L12 TaCo3 (Pm-3m); optB88-vdW; electronic DOS in a window of about ±0.4 eV centered on the Fermi energy 0.996 states/eV per atom